DFT results

| crystal | case | functional | remark | result |
|---|---|---|---|---|
| Mg at the Σ5 (310)[001] symmetric tilt grain boundary in bcc Mo | one solute atom per 0.78 nm² | RPBE | the same calculation in r2SCAN missed its lab check | minimum segregation energy over all sites, relative to a substitutional site in bulk Mo (negative if bound) -0.22 eV |
| Si segregated to the coincidence interface between Mo(110) and N-terminated wurtzite AlN(000-1) | one solute per 0.84 nm² of interface, lattice-matched at 6:5 surface cells with a 19.5° twist, mismatch strain of 1.4% and -0.6% taken up by AlN | r²SCAN | not checked against measurements; an idealized interface, with no sites tried inside the AlN | minimum segregation energy over all sites, relative to a substitutional site in bulk Mo (negative if bound) -0.48 eV |
| Si at the coincidence-site interface formed by joining Mo(110) to Ru(0001) | interfacial solute density of one atom per 1.05 nm², 15:16 surface cells in coincidence at 24.7°, ruthenium layer strained by 3% and 0.9% | PBEsol | not checked against measurements; an idealized interface, with no sites tried inside the Ru | minimum segregation energy over all sites, relative to a substitutional site in bulk Mo (negative if bound) -0.54 eV |
| Ti at the Mo/β-Si<sub>3</sub>N<sub>4</sub> coincidence phase boundary, (110) plane of Mo against (0001) plane of β-Si<sub>3</sub>N<sub>4</sub> | solute substitution for Mo at a distance of 1.1 Å from the interface plane, one solute per 1.05 nm², 15:2 surface-cell coincidence, 19.5° rotation, strain on Si<sub>3</sub>N<sub>4</sub> 3.6% and 1.5% | r²SCAN | not checked against measurements; an idealized interface, with no sites tried inside the Si3N4 | segregation energy relative to a substitutional site in bulk Mo (negative = favorable segregation) -0.32 eV |
| sulfur at the coincidence-lattice interface of molybdenum (110) with the titanium-terminated (111) face of TiN | one solute per 0.98 nm² of interface, lattice-matched at 14:13 surface cells with a 0.8° twist, mismatch strain of 0.2% and -2.7% taken up by TiN | PBEsol | not checked against measurements; an idealized interface, with no sites tried inside the TiN | minimum segregation energy over all sites, relative to a substitutional site in bulk Mo (negative if bound) -1.18 eV |
| W segregant at the N-terminated Mo(110)/WC-type TaN(0001) coincidence interface | one solute per 1.05 nm² of interface, lattice-matched at 15:14 surface cells with a 0.4° twist, mismatch strain of 1.4% and -0.7% taken up by TaN | PBEsol | not checked against measurements; an idealized interface, with no sites tried inside the TaN | minimum segregation energy over all sites, relative to a substitutional site in bulk Mo (negative if bound) -0.01 eV |
| Mg at the coincidence interface of Mo(110) with O-terminated α-quartz SiO2(0001) | one solute atom per 1.19 nm², matched at 17:6 surface cells, rotated by 4.7°, SiO2 strained by -0.9% and -4.3% | RPBE | not checked against measurements; an idealized interface, with no sites tried inside the SiO2; the partner has distorted | minimum segregation energy over all sites, relative to a substitutional site in bulk Mo (negative if bound) -1.67 eV |